Calculated properties

According to PET-OMat-S (machine-learned potential), SrCa2Zn in P4/mmm has a formation enthalpy of -0.11 eV atom⁻¹.